Computed values

* InGa₅PAs₅ [P1, triclinic]: HSE (remark: doubtful: it includes the strain energy of another functional's geometry) energy of mixing ΔE_mix (reference states: Ga₆PAs₅ and In₆PAs₅, both in space group Cm) 14.21 meV atom⁻¹